DFT results

According to RPBE, cesium silver fluoride (Cs₂AgF₄) (space group Cmce) has a spin moment of Ag of 0.50 μB.